Simulation summary

* Cu–La pair (neutral atoms, isolated), zero of energy at infinitely separated atoms, lowest electronic state obtained: scalar-relativistic CCSD(T) (remark: not checked against measurements) V(r = 0.45 Å) 3200.3 eV, V(r = 0.5 Å) 2289.7 eV, V(r = 0.6 Å) 1264.9 eV, V(r = 0.7 Å) 737.5 eV, V(r = 0.8 Å) 435.8 eV, V(r = 0.9 Å) 257.3 eV
* F–Ni pair (neutral atoms, isolated), zero of energy at infinitely separated atoms, lowest electronic state obtained: scalar-relativistic PBE0 (remark: not checked against measurements) V(r = 0.9 Å) 50.49 eV, V(r = 1 Å) 28.14 eV, V(r = 1.1 Å) 14.24 eV, V(r = 1.2 Å) 5.835 eV, V(r = 1.3 Å) 0.915 eV, V(r = 1.4 Å) -1.864 eV